DFT results

| Crystal | Symmetry | Case | lab value | Method | Remark | Result |
|---|---|---|---|---|---|---|
| Au3SnSb2 | I4/mmm | (100) surface, 8.0 Å thick | - | vdW-DF2 | doubtful | electronic DOS in a window of about ±0.2 eV centered on the Fermi energy 0.516 states/eV per atom |
| Al2O3 | P21/c | (001) surface, 5.0 Å film | Al2O3 (phase not stated): mean surface energy 0.905 J/m² (face) | BLYP | doubtful: it includes the strain energy of another functional's geometry | surface energy γ 0.8 J m-2 |
| LiHZnCO4 | Pmn2_1 | P_O (site 3 of 4), 1 of 16 replaced | - | r²SCAN | - | total magnetic moment per cell 1 μ_B; largest local magnetic moment (spin contribution) 0.264 μ_B |
| hexagonal GOS | P-3m1 | (10-11) surface, 11.8 Å thick | - | HSE | - | total magnetic moment per atom 2.8 μB per atom |
| NiAgCu5 | R3m | (11-20) surface, 6.5 Å film | - | WC | - | electronic DOS in a window of about ±0.2 eV centered on the Fermi energy 0.519 states/eV per atom; spin polarization P close to the Fermi level -26.72 %; largest local magnetic moment (spin contribution) 0.529 μ_B |
| Bi2InS4I | C2/m | (010) surface, 5.9 Å thick | - | HISS+SOC | - | theoretical band gap 1.6 eV |
| BaMgAg2In | I-4m2 | (100) surface, 9.0 Å thick | - | GAM | doubtful: it includes the strain energy of another functional's geometry | surface energy γ 0.5 J m-2 |
| KPbP | P6_3mc | (11-20) surface, 6.2 Å thick | - | GGA-PBEsol | - | surface energy γ 0.4 J m-2 |
| Co5PdNi6 | Cmmm | - | - | EAM (force field) | - | average volume per atom 11 Å³/atom |
| BaNbP2O8 | C2/m | - | - | HISS | - | electronic DOS in a window of about ±0.4 eV centered on the Fermi energy 0.186 states/eV per atom |
| KNaPtTe2 | Cmc2_1 | Sb_Te (7-fold site), 1 of 12 replaced | - | MACE-MPA-0 (machine-learned potential) | - | ΔE_sub 1.0 eV |
| CoCuSn4 | R-3m | (11-20) surface, 8.8 Å thick | - | HSE | - | vacuum work function 4.3 eV |
| MgY2Ni | P4/mmm | neutral Mg interstitial, 32-atom cell | - | GGA-PBEsol | - | electronic DOS in a window of about ±0.4 eV centered on the Fermi energy 0.756 states/eV per atom |
| Ca3Pd2As4 | C2/m | (001) surface, 16.1 Å thick | - | MACE-MPA-0 (machine-learned potential) | - | surface energy γ 0.6 J m-2 |
| Cs2VF4 | I4/mmm | (100) surface, 10.6 Å thick | - | r²SCAN+D3(BJ)-ATM | not the ground state | E_vac − E_VBM 1.4 eV |
| In5GaAs2Sb4 | Cm | Sn_In (site 2 of 5), 1 of 15 replaced | - | SevenNet-0 (machine-learned potential) | - | ΔE_sub 0.3 eV |
| CoAl2TeO8 | Cmmm | - | - | HSE | - | theoretical band gap 1.9 eV |
| Ba2Pt2Al3 | C2/m | - | - | HSE | - | electronic DOS in a window of about ±0.4 eV centered on the Fermi energy 0.447 states/eV per atom; Hill shear modulus 31.05 GPa; isotropic Young's modulus in the Voigt–Reuss–Hill (VRH) scheme 80.55 GPa; maximum zone-centre phonon frequency ω_max of the modelled cell 328.4 1/cm; isotropic Poisson ratio (VRH) 0.297; aggregate compressional wave velocity VP 3.822 km s⁻¹ |
| Sc2InN3 | Cmcm | (001) surface, 6.8 Å thick | - | HSE | - | E_vac − E_VBM 4.6 eV |
| Ca2Nb2O7 | Fd-3m | Te substituting for Nb, 1 in 8 | undoped Ca2Nb2O7 (phase not stated): band gap 4.3 eV (powder) | HSE | - | theoretical widest gap in the density of states around EF 1.193 eV; theoretical ε(lowest unoccupied) − ε(highest occupied) 0.545 eV; total magnetic moment per cell 1 μ_B; largest local magnetic moment (spin contribution) 0.173 μ_B |
| Ti5Nb5Mo2 | C2/m | neutral Ti-on-Nb antisite (next to 4 Nb and 10 Ti), 36-atom cell, from the pure elements | - | r²SCAN+D3(BJ)-ATM | - | ΔEf 0.1 eV |
| La3Y2Sn3 | P63/mcm | neutral Y-on-Sn antisite, 32-atom cell | - | GGA-PBEsol | - | electronic DOS in a window of about ±0.4 eV centered on the Fermi energy 1.063 states/eV per atom |
| BaSrTe2 | R-3m | Cu_i^×, 28-atom supercell, referenced to the pure elements | - | MS-PBEl | doubtful: it includes the strain energy of another functional's geometry | ΔEf 1.8 eV |
| Sc5SiTe5 | P-1 | V_Sc^× (site 2 of 3), 33-atom supercell, referenced to the pure elements | - | HSE | doubtful: it includes the strain energy of another functional's geometry | ΔEf 3.0 eV |